compound	system	theory	remark	upper limit to log₁₀ k at 100 °C (high-pressure limit, k in cm³ molecule⁻¹ s⁻¹)	upper limit to log₁₀ k at 200 °C (high-pressure limit, k in cm³ molecule⁻¹ s⁻¹)	upper limit to log₁₀ k at 300 °C (high-pressure limit, k in cm³ molecule⁻¹ s⁻¹)	upper limit to log₁₀ k at 400 °C (high-pressure limit, k in cm³ molecule⁻¹ s⁻¹)
gas-phase abstraction reaction Ru(C4H6)(PhEt) + Br → Ru(cyclo[C(CH$_{2}$CH$_{2}$)CHCHCHCHCH])(CH$_{2}$CHCHCH$_{2}$) + HBr	PhEt: ethylbenzene	collision-limit rate theory on PBE0-D3(BJ)//ωB97X-D3(BJ)	not checked against measurements; no saddle was found, and the real rate may be far lower; the pair may be trapped as a complex	-15.1	-13.5	-12.4	-11.6
protonolysis reaction AlF$_{3}$(g) + CH$_{3}$SH(g) → Al(CH$_{3}$S)F$_{2}$(g) + HF(g)	-	collision-limit rate theory on r²SCAN-D4//ωB97X-D3(BJ)	the same calculation in ωB97M-V missed its lab check on rates; no saddle was found, and the real rate may be far lower	-19.7	-17.5	-16.1	-15.1